hybrid DFT (HSE06) gives a cadmium-for-tin substitution (CdSn) in ilmenite ZnSnO<sub>3</sub> (25% Cd doping) a lattice constant a of 5.314 Å, a lattice constant c of 14.15 Å, a mean distance from the doped site to its 6 nearest neighbours of 2.173 Å and a change in volume per atom of 1.006 %.
DFT (r2SCAN) gives a copper-for-cadmium substitution (CuCd) in B1 CdO (1-in-16 replacement) a lattice constant a of 4.687 Å, a mean distance from the doped site to its 6 nearest neighbours of 2.223 Å and a change in volume per atom of -1.233 %.
DFT (r2SCAN) predicts that a nitrogen-for-arsenic substitution (NAs) (site 6 of 6) in In<sub>2</sub>Ga<sub>2</sub>PAs<sub>3</sub> (Pm) (1-in-12 replacement) has a lattice constant a of 7.091 Å, a lattice constant b of 4.065 Å, a lattice constant c of 13.49 Å, a mean distance from the doped site to its 4 nearest neighbours of 2.188 Å and a change in volume per atom of -3.529 %.
DFT (r2SCAN) predicts that an oxygen-for-nitrogen substitution (O<sub>N</sub>) (next to 6 Ta) in Ta<sub>2</sub>VN<sub>3</sub> (P-6m2) (1-in-12 replacement) has a lattice constant a of 2.889 Å, a lattice constant c of 8.432 Å, a mean distance from the doped site to its 6 nearest neighbours of 2.241 Å and a change in volume per atom of 0.234 %.
DFT-PBEsol gives a titanium-for-yttrium substitution (TiY) in Y<sub>2</sub>Rh<sub>3</sub>PdGa<sub>4</sub> (C222) (1-in-6 replacement) a lattice constant a of 5.798 Å, a lattice constant b of 5.784 Å, a lattice constant c of 10.24 Å, a mean distance from the doped site to its 16 nearest neighbours of 3.182 Å and a change in volume per atom of -1.796 %.
DFT (r2SCAN) gives a cadmium-for-calcium substitution (CdCa) in CaMgNi<sub>2</sub>In<sub>4</sub> (Amm2) (1-in-4 replacement) a lattice constant a of 7.656 Å, a lattice constant b of 4.180 Å, a lattice constant c of 9.981 Å, a mean distance from the doped site to its 13 nearest neighbours of 3.177 Å and a change in volume per atom of -1.016 %.
DFT (r2SCAN) gives Mg4YAu5 (P4/mmm) (remark: doubtful: the k-mesh, or the interpolation on it, may be too coarse) a lattice constant a of 3.332 Å and a lattice constant c of 16.73 Å.
DFT-PBEsol gives Mn<sub>2</sub>Fe<sub>2</sub>PtNi<sub>11</sub> (P2/m) a lattice constant a of 5.012 Å, a lattice constant b of 3.532 Å and a lattice constant c of 10.02 Å.